Within HISS, defect complex of an oxygen vacancy and an added hydrogen atom near the a-HfO2/a-In3GaZn2O8 heterointerface (2.9 Å into the a-In3GaZn2O8 from interface 1) (remark: one site in one model; shallow levels aren't counted; the passivant doesn't stay bonded at the defect; includes a wider rearrangement of the stack; its depth differs with its charge) is found to have a thermodynamically stable charge state with E_F at the valence band maximum of amorphous In3GaZn2O8 of 3 e and a stable charge state at the CBM of amorphous In3GaZn2O8 of 1 e.